Calculated properties

r²SCAN0 run on Al5AuEr6O18 [P21] finished: average volume per atom = 10.3 Å3/atom
r²SCAN+rVV10 run on AlAsO6Si [P42nm] finished: ΔE_f = -2.48 eV/atom
DFT (r2SCAN) run on corundum-type In2O3 [R-3c] finished: D_calc = 7.23 g cm⁻³, decomposition energy (negative if stable) = 21 meV atom⁻¹, cohesive energy per atom = 4.49 eV/atom [measured: density 7.311 g/cm³ (hexagonal); In2O3 (cubic, Ia-3): cohesive energy 2152 kJ/mol (atomization energy at 0 K)]
r²SCAN+rVV10 run on ScTe [P4/nmm] finished: modulus of rigidity = 34 GPa, elastic modulus = 87 GPa